Calculated properties

When a thin (112̄0)-oriented layer of ordered Cd₀.₅Zn₀.₅S (film thickness ~8 Å, plane indexed on the ordered lattice) is calculated with HSE06@PBE, the CBM depth below vacuum is 3.65 eV. We ran DFT (PBE) on the (100) facet of sodium cuprate(III) (NaCuO₂) in C2/m, monoclinic (5.7 Å thick) and found that its CBM depth below vacuum is 5.09 eV. When the (11-20) surface of SnGe2SeTe2 in P3m1 (6.4 Å film) is calculated with HSE06 hybrid DFT (remark: doubtful: the cell's symmetry or starting geometry may have kept it from a lower structure), the CBM depth below vacuum is 4.14 eV. We ran PBE+D3(BJ) on the (11-20) surface of HgCd2S2Se in P3m1 (8.4 Å film) and found that its CBM depth below vacuum is 4.45 eV. When a two-dimensional crystal of ordered Bi₂Se₂.₅Te₀.₅ in C2/m, monoclinic (1L nanosheet) is calculated with HSE06@PBE, the CBM depth below vacuum is 4.75 eV. When a two-dimensional crystal of boron nitride (BN) is calculated with HSE06 hybrid DFT, the CBM depth below vacuum is 0.94 eV. When the (112̄0) facet of MgZn₂Te₃ in P3m1, trigonal (8.7 Å thick) is calculated with DFT-LDA, the CBM depth below vacuum is 3.74 eV. We ran HSE06@PBE on the (001) surface of rock-salt MgS in Fm-3m (12.9 Å film) and found that its CBM depth below vacuum is 2.33 eV. We ran r2SCAN meta-GGA on the (112̄0) facet of Cd₂HgS₂Te in P3m1, trigonal (4.3 Å thick) and found that its CBM depth below vacuum is 3.62 eV. Experiment gives CeO2 (Fm-3m) an electron affinity of 4 eV (from conduction band minimum versus vacuum). When the (111) facet of ceria (CeO₂) in Fm3̄m, cubic (6.3 Å thick) is calculated with PBE+D3(BJ), the CBM depth below vacuum is 4.49 eV. We ran optB88-vdW on the (010) facet of ordered Sc₀.₇₅Al₀.₂₅N in C2/m, monoclinic (6.2 Å thick) (remark: doubtful: the cells may differ in a second way, such as a distortion that only some of them made, so their differences needn't come from the stated change) and found that its CBM depth below vacuum is 2.40 eV. We ran HSE03 on the (010) surface of NbVO5 in Cm (9.2 Å film) and found that its CBM depth below vacuum is 4.71 eV.